First-principles data

With r²SCAN + spin-orbit coupling, we obtain for TiV2Se4 [C2/m] a vanadium orbital moment m_orb for the [0.64 0 1] spin direction of -0.019 Bohr magnetons.

Calculations on CsBa₂Cr₂F₁₁ (cesium barium chromium fluoride) [I4/mmm] with r²SCAN + spin-orbit coupling yield a MAE/V of -0.028 MJ/m³ and a MAE of -0.024 meV per magnetic atom.